Calculations on Mn3CuN (#166) with AM05 (remark: not the ground state) yield a magnetic moment per atom of 1.03 Bohr magnetons per atom.
Calculations on BaMoAs2O8 (#12) with MS2 yield a magnetic moment per atom of 0.17 Bohr magnetons per atom.